DFT results

- amorphous In-Zn oxide (In:Zn = 1:2), O atom (bonded to 3 In; 3.34 Å from the defect) at an O vacancy holding two H (charge 0; as two H on metals; the missing O was bonded to 2 In and 2 Zn; nearest metals In at 2.1 Å, Zn at 2.2 Å, Zn at 2.4 Å, In at 2.8 Å and Zn at 3.0 Å): r²SCAN (remark: not checked against measurements; a learned potential made the glass; includes a lasting rearrangement of the glass; with the core hole its sign may differ) initial-state chemical shift of the O 1s binding energy from its mean in the defect-free film -0.39 eV, defect-induced initial-state shift in the O 1s binding energy of the same atom 0.11 eV
- amorphous ternary oxide containing gallium and zinc in a mole ratio of 2 to 1, O atom (bonded to 2 Ga and 1 Zn; 2.66 Å from the defect) at interstitial H (charge -1; as a hydroxyl; nearest metals Ga at 2.4 Å, Ga at 2.6 Å, Ga at 2.8 Å, Ga at 2.9 Å and Ga at 3.1 Å): r²SCAN (remark: not checked against measurements; a learned potential made the glass; metals trap two of the electrons; without the cell's charged background, about 0.2 eV higher per unit of positive charge; with the core hole its sign may differ) initial-state chemical shift of the O 1s binding energy from its mean in the defect-free film -0.63 eV, defect-induced initial-state shift in the O 1s binding energy of the same atom -0.30 eV
- amorphous ternary oxide containing indium and zinc in a mole ratio of 5 to 1, O atom (bonded to 2 In and 1 Zn; 2.66 Å from the defect) at interstitial H (charge -1; as H on metal; nearest metals In at 1.8 Å, In at 1.9 Å, Zn at 2.2 Å, Zn at 3.5 Å and In at 3.5 Å): r²SCAN (remark: not checked against measurements; a learned potential made the glass; usually not the lowest form at this charge; without the cell's charged background, about 0.2 eV higher per unit of positive charge; with the core hole its sign may differ) initial-state chemical shift of the O 1s binding energy from its mean in the defect-free film -0.02 eV, defect-induced initial-state shift in the O 1s binding energy of the same atom 0.01 eV
- amorphous ternary oxide containing indium and gallium in a mole ratio of 1 to 1, O atom (bonded to 2 In and 1 Ga; 3.08 Å from the defect) at an O vacancy (charge +2; the missing O was bonded to 3 In and 1 Ga; nearest metals In at 2.4 Å, In at 2.4 Å, Ga at 2.5 Å, In at 2.6 Å and Ga at 3.1 Å): r²SCAN (remark: not checked against measurements; a learned potential made the glass; includes a lasting rearrangement of the glass; without the cell's charged background, about 0.2 eV higher per unit of positive charge; with the core hole its sign may differ) initial-state chemical shift of the O 1s binding energy from its mean in the defect-free film 0.47 eV, defect-induced initial-state shift in the O 1s binding energy of the same atom 0.25 eV